{"compound": "B-segregated W(001)/TiN(001) coincidence interface", "system": "one solute atom per 0.80 nm², matched at 8:9 surface cells, rotated by 45°, TiN strained by -0.2% and -0.2%", "method": "r²SCAN", "remark": "this method missed its lab check; an idealized interface, with no sites tried inside the TiN", "Rice-Wang change in work of separation per solute atom, solute on the TiN fracture surface (negative if embrittling) [eV]": 3.46, "ΔW_sep (solute on the TiN fracture surface) [J m-2]": 0.69}
{"compound": "indium nitride", "space_group": "#186", "system": "P substituting for N at the I1 intrinsic stacking fault on (0001), charge 0", "method": "HSE06 on r2SCAN geometries", "remark": "not checked against measurements", "E_seg at the site nearest the fault plane, negative for binding [eV]": -0.086}